First-principles data

NbVCu2Ge4 [P4mm, tetragonal] by r2SCAN -> number of electrons in occupied 4s states per Ge atom 1.4, band center ε_4s − EF of occupied Ge states -9.47 eV, number of electrons in occupied 4p states per Ge atom 2.9, band center ε_4p − EF of occupied Ge states -4.20 eV
Rb5AgPoO2 [P4/mmm] by r²SCAN+rVV10 -> number of electrons in occupied 2p states per O atom 5.3, centre of gravity of the occupied O 2p states with respect to the top of the valence band -1.31 eV
Y3Zn2Ge4 [C2/m, monoclinic] by r2SCAN -> number of electrons in occupied 4d states per Y atom 2.2, band center ε_4d − EF of occupied Y states -2.66 eV, number of electrons in occupied 3d states per Zn atom 9.9, band center ε_3d − EF of occupied Zn states -7.94 eV, number of electrons in occupied 4s states per Ge atom 1.4, band center ε_4s − EF of occupied Ge states -9.07 eV
V2MnRh3 [Cmmm, orthorhombic] by r2SCAN -> number of electrons in occupied 3d states per V atom 3.8, band center ε_3d − EF of occupied V states -2.19 eV, number of electrons in occupied 3d states per Mn atom 5.5, band center ε_3d − EF of occupied Mn states -2.82 eV, number of electrons in occupied 4d states per Rh atom 8.3, band center ε_4d − EF of occupied Rh states -3.08 eV
germanium monotelluride (GeTe) [R-3m, rhombohedral] by r²SCAN+rVV10 -> number of electrons in occupied 4s states per Ge atom 1.7, band center ε_4s − EF of occupied Ge states -8.55 eV, number of electrons in occupied 4p states per Ge atom 2.4, number of electrons in occupied 5s states per Te atom 1.8, band center ε_5s − EF of occupied Te states -11.99 eV, number of electrons in occupied 5p states per Te atom 4.1
MnPtZn [Imm2, orthorhombic] by r2SCAN -> number of electrons in occupied 3d states per Mn atom 5.6, band center ε_3d − EF of occupied Mn states -3.34 eV, number of electrons in occupied 5d states per Pt atom 9.2, band center ε_5d − EF of occupied Pt states -3.83 eV, number of electrons in occupied 3d states per Zn atom 10, band center ε_3d − EF of occupied Zn states -7.73 eV
Gd3N2S [P-3m1, trigonal] by r2SCAN -> number of electrons in occupied 3p states per S atom 4.6, band center ε_3p − EF of occupied S states -4.71 eV
Lu2Te4O11 [C2/c, monoclinic] by r2SCAN -> number of electrons in occupied 5d states per Lu atom 1.1, centre of gravity of the occupied Lu 5d states with respect to the top of the valence band -3.46 eV, number of electrons in occupied 4f states per Lu atom 14, centre of gravity of the occupied Lu 4f states with respect to the top of the valence band -2.19 eV, number of electrons in occupied 5s states per Te atom 1.3, centre of gravity of the occupied Te 5s states with respect to the top of the valence band -8.17 eV
La3Mg2Pt3In [Amm2, orthorhombic] by r2SCAN -> number of electrons in occupied 5d states per La atom 2.3, band center ε_5d − EF of occupied La states -2.42 eV, number of electrons in occupied 4f states per La atom 0.2, band center ε_4f − EF of occupied La states -2.04 eV, number of electrons in occupied 5d states per Pt atom 9.1, band center ε_5d − EF of occupied Pt states -3.35 eV
Y6FeSi2S14 [P3, trigonal] by r2SCAN -> number of electrons in occupied 4d states per Y atom 1.7, number of electrons in occupied 3d states per Fe atom 6.3, centre of gravity of the occupied Fe 3d states with respect to the top of the valence band -3.11 eV, number of electrons in occupied 3p states per Si atom 2.2, number of electrons in occupied 3p states per S atom 4.7, centre of gravity of the occupied S 3p states with respect to the top of the valence band -3.33 eV
RbLi2Ga2(BO3)3 [P2/c, monoclinic] by r2SCAN -> number of electrons in occupied 4p states per Rb atom 6.0, centre of gravity of the occupied Rb 4p states with respect to the top of the valence band -8.70 eV, number of electrons in occupied 4s states per Ga atom 0.5, centre of gravity of the occupied Ga 4s states with respect to the top of the valence band -6.59 eV, number of electrons in occupied 4p states per Ga atom 0.8, centre of gravity of the occupied Ga 4p states with respect to the top of the valence band -4.28 eV
Ca6RuN5 [Cmcm, orthorhombic] by r2SCAN -> number of electrons in occupied 4d states per Ru atom 6.6, centre of gravity of the occupied Ru 4d states with respect to the top of the valence band -3.54 eV, number of electrons in occupied 2p states per N atom 4.6, centre of gravity of the occupied N 2p states with respect to the top of the valence band -2.77 eV
Pd3AuBi6Sb2 [R-3, rhombohedral] by r²SCAN+rVV10 -> number of electrons in occupied 6p states per Bi atom 3.1, band center ε_6p − EF of occupied Bi states -2.98 eV, number of electrons in occupied 5s states per Sb atom 1.7, band center ε_5s − EF of occupied Sb states -9.29 eV, number of electrons in occupied 5p states per Sb atom 3.3, band center ε_5p − EF of occupied Sb states -3.01 eV
gold(III) phosphate (AuPO4) [I-4, tetragonal] by r2SCAN -> number of electrons in occupied 5d states per Au atom 8.8, centre of gravity of the occupied Au 5d states with respect to the top of the valence band -3.30 eV, number of electrons in occupied 3p states per P atom 1.0, centre of gravity of the occupied P 3p states with respect to the top of the valence band -5.36 eV, number of electrons in occupied 2p states per O atom 5.0, centre of gravity of the occupied O 2p states with respect to the top of the valence band -3.23 eV
Hf3NiAl2N [Fd-3m] by r2SCAN -> number of electrons in occupied 2p states per N atom 4.0, band center ε_2p − EF of occupied N states -5.37 eV
ScPd4In [C2/m, monoclinic] by r2SCAN -> number of electrons in occupied 5p states per In atom 2.2, band center ε_5p − EF of occupied In states -3.39 eV
MgAlC [R-3m, rhombohedral] by r²SCAN+rVV10 -> number of electrons in occupied 3p states per Al atom 1.8, number of electrons in occupied 2p states per C atom 4.0, band center ε_2p − EF of occupied C states -4.06 eV
La2YSn [P4/mmm, tetragonal] by r2SCAN -> number of electrons in occupied 5s states per Sn atom 1.3, band center ε_5s − EF of occupied Sn states -7.28 eV, number of electrons in occupied 5p states per Sn atom 3.0, band center ε_5p − EF of occupied Sn states -2.05 eV
Y2PdAu3Al4 [P-4m2, tetragonal] by r2SCAN -> number of electrons in occupied 3p states per Al atom 2.4, band center ε_3p − EF of occupied Al states -3.28 eV
Pd3Pt2Ag3 [Immm, orthorhombic] by r2SCAN -> number of electrons in occupied 4d states per Pd atom 9.4, band center ε_4d − EF of occupied Pd states -2.12 eV, number of electrons in occupied 5d states per Pt atom 9.1, band center ε_5d − EF of occupied Pt states -2.57 eV, number of electrons in occupied 4d states per Ag atom 9.8, band center ε_4d − EF of occupied Ag states -4.23 eV
PbPdUO6 [P-31c, trigonal] by r2SCAN -> number of electrons in occupied 6d states per U atom 1.7, centre of gravity of the occupied U 6d states with respect to the top of the valence band -4.05 eV, number of electrons in occupied 5f states per U atom 2.5, centre of gravity of the occupied U 5f states with respect to the top of the valence band -2.31 eV, number of electrons in occupied 2p states per O atom 4.6, centre of gravity of the occupied O 2p states with respect to the top of the valence band -2.94 eV
Pd8PtSb2 [Immm, orthorhombic] by r2SCAN -> number of electrons in occupied 5p states per Sb atom 3.1, band center ε_5p − EF of occupied Sb states -4.76 eV
Y6BSe3S2 [C2/m, monoclinic] by r2SCAN -> number of electrons in occupied 4d states per Y atom 2.0, number of electrons in occupied 2p states per B atom 2.7, band center ε_2p − EF of occupied B states -1.62 eV, number of electrons in occupied 4p states per Se atom 4.7, band center ε_4p − EF of occupied Se states -4.67 eV, number of electrons in occupied 3p states per S atom 4.7
MnSeO4·5H2O [P-1, triclinic] by r²SCAN+U+rVV10 -> number of electrons in occupied 2p states per O atom 5.0, centre of gravity of the occupied O 2p states with respect to the top of the valence band -4.59 eV
La3CoSn [P-1] by r2SCAN -> number of electrons in occupied 5s states per Sn atom 1.4, band center ε_5s − EF of occupied Sn states -7.23 eV, number of electrons in occupied 5p states per Sn atom 2.9, band center ε_5p − EF of occupied Sn states -1.87 eV
potassium dioxodithiomolybdate (K2MoO2S2) [C2/c, monoclinic] by r²SCAN+rVV10 -> number of electrons in occupied 3p states per K atom 6.0, centre of gravity of the occupied K 3p states with respect to the top of the valence band -12.46 eV, number of electrons in occupied 4d states per Mo atom 4.1, centre of gravity of the occupied Mo 4d states with respect to the top of the valence band -4.04 eV, number of electrons in occupied 2p states per O atom 4.7, centre of gravity of the occupied O 2p states with respect to the top of the valence band -3.29 eV
La6Co2Zn [Immm, orthorhombic] by r2SCAN -> number of electrons in occupied 3d states per Zn atom 9.9, band center ε_3d − EF of occupied Zn states -6.98 eV
ScVO3 [Pnma] by r²SCAN+U -> number of electrons in occupied 3d states per Sc atom 1.2, centre of gravity of the occupied Sc 3d states with respect to the top of the valence band -4.61 eV, number of electrons in occupied 3d states per V atom 3.1, centre of gravity of the occupied V 3d states with respect to the top of the valence band -2.41 eV, number of electrons in occupied 2p states per O atom 5.0, centre of gravity of the occupied O 2p states with respect to the top of the valence band -4.33 eV
LiInSnF6 [P-31c, trigonal] by r2SCAN -> number of electrons in occupied 5s states per In atom 0.4, centre of gravity of the occupied In 5s states with respect to the top of the valence band -6.48 eV, number of electrons in occupied 5p states per In atom 0.6, centre of gravity of the occupied In 5p states with respect to the top of the valence band -4.85 eV, number of electrons in occupied 5s states per Sn atom 1.8, centre of gravity of the occupied Sn 5s states with respect to the top of the valence band -3.18 eV
Cr6FeRh5 [Immm, orthorhombic] by r2SCAN -> number of electrons in occupied 3d states per Cr atom 4.9, band center ε_3d − EF of occupied Cr states -1.96 eV, number of electrons in occupied 3d states per Fe atom 6.5, band center ε_3d − EF of occupied Fe states -3.39 eV, number of electrons in occupied 4d states per Rh atom 8.3, band center ε_4d − EF of occupied Rh states -2.85 eV
BaCa2Ag3 [P4/mmm, tetragonal] by r2SCAN -> number of electrons in occupied 5p states per Ba atom 6.0, band center ε_5p − EF of occupied Ba states -14.35 eV, number of electrons in occupied 4d states per Ag atom 9.9, band center ε_4d − EF of occupied Ag states -4.99 eV
Ca3In2Ga3 [Cmcm, orthorhombic] by r2SCAN -> number of electrons in occupied 5s states per In atom 1.1, band center ε_5s − EF of occupied In states -6.04 eV, number of electrons in occupied 5p states per In atom 2.4, band center ε_5p − EF of occupied In states -2.91 eV, number of electrons in occupied 4s states per Ga atom 1.3, band center ε_4s − EF of occupied Ga states -6.31 eV